DFT results

Within DFT-r2SCAN, monoclinic Ag2Se2O7 (space group P21/c) is found to have an electron density of states mass of 0.43 m_e, an effective density of conduction states at 300 K of 7e+18 per cm³, a distance to the next conduction band of 1.13 eV, a hole mass of 2.5 m_e, a hole density of states mass of 3.3 m_e and an effective density of valence states at 300 K of 1.5e+20 per cm³.
Within DFT-r2SCAN, orthorhombic Ni14RuGa (space group Amm2) is found to have a volume of 11 Å³ per atom.
monoclinic AgMn3O8 (space group C2/m) was studied in r²SCAN+U, where its resistivity times mean free path along worst axis equals 242 ×10⁻¹⁶ Ω m² and its spin polarisation of current equals 100 %.
Within DFT-r2SCAN, monoclinic CrCm2O6 (space group C2/c) is found to have a calculated least direct gap of 1.40 eV.
monoclinic Ba2Ta2O7 (space group C2/m) was studied in r²SCAN + spin-orbit coupling, where its valence spin splitting equals 0.00 meV, its valence spin splitting coefficient α equals 0.00 eV Å, its conduction spin splitting equals 0.00 meV and its conduction spin splitting coefficient α equals 0.00 eV Å.
monoclinic Ti8C4Bi (space group C2/m) was studied in DFT-r2SCAN, where its mean interband ε2 from 800 to 2500 nm equals 33.
trigonal CsAgTcCl6 (space group P-31c) was studied in r²SCAN+rVV10, where its electron effective mass equals 11.00 electron masses.
Within DFT-r2SCAN, Ta4VFe3 (space group Pmmm) is found to have a plasma frequency of 3.26 eV, a rms Fermi velocity of 2.64 ×10⁵ m/s, a resistivity times mean free path of 13.6 ×10⁻¹⁶ Ω m², a lowest plasma frequency of 3.00 eV, a highest plasma frequency of 3.39 eV and a resistivity times mean free path along best axis of 12.0 ×10⁻¹⁶ Ω m².
C10H21ClN2O (space group P21) was studied in r²SCAN+rVV10, where its hole mass (along a) equals 1.6 m_e and its hole mass (along b) equals 6.9 m_e.
cubic LaZn13 (space group Fm-3c) was studied in DFT-r2SCAN, where its field gradient Vzz (La) equals 0.00 ×10²¹ V/m².
tetragonal Rb2MnSnS4 (space group I-4) was studied in r²SCAN+rVV10, where its electrons per atom (filled shells, Sn 5p) equals 2.0, its electrons per atom (filled shells, S 3p) equals 5.0 and its band centre from the valence band top (filled shells, S 3p) equals -2.34 eV.
monoclinic SnTc2F8 (space group C2/m) was studied in DFT-HSE06, where its calculated band gap equals 3.1 eV.
triclinic GeVSe3 (space group P-1) was studied in r²SCAN+rVV10, where its magnetic moment equals 0.0 μB per atom.
Within DFT-r2SCAN, cubic MnCoIrSn (space group F-43m) (remark: metallic, and in good metals electrons carry most of the heat) is found to have a bulk over shear modulus of 2.54, a longitudinal sound speed of 4.83 km/s, a transverse sound speed of 2.46 km/s, a mean sound speed of 2.75 km/s, a Debye temperature of 335 K and a minimum lattice thermal conductivity of 0.91 W/(m K).
Pr3Sb5O12 (space group I-43m) was studied in DFT-r2SCAN, where its mean Bader basin volume (Pr) equals 17.1 Å³, its mean Bader basin volume (Sb) equals 22.9 Å³ and its mean Bader basin volume (O) equals 14.7 Å³.
Within DFT-HSE06, rhombohedral Sc3MoO6 (space group R-3) is found to have a calculated least direct gap of 3.15 eV.